Computed values

Cr2FeSe4 (C2/m) by r2SCAN → formation energy -0.69 eV per atom